[MACE-MPA-0+D3(BJ) (machine-learned potential)] AlPOSe3 (P1): incompressibility = 26 GPa